Calculated properties

Formula  Symmetry  System  Theory  Lowest Γ-point phonon frequency excluding acoustic modes (imaginary reported as negative) [1/cm]
TiNbN2  Pmm2  -  PET-MAD-S 1.6 (machine-learned potential)  254.5
tetragonal perovskite BaTiO3  -  4 GPa  GGA-PBEsol  -93.16
AgAlSSe  R3m  -  DFT-LDA  42.97
ThAl  Cmcm  +3.6% uniaxial strain along [100]  GGA-PBEsol  74.97
ordered Zr0.8Ti0.2N  R-3m  -  PET-OMat-S (machine-learned potential)  102.5
SrAg2O2  I41/amd  -  MACE-MPA-0 (machine-learned potential)  12.62
Ga2NP  P-4m2  uniaxial strain ∥ [100]: -1.2%  PET-MAD-S 1.6 (machine-learned potential)  135.2
MoAs  I41md  using the TaAs cell parameters  PET-MAD-S 1.6 (machine-learned potential)  108.4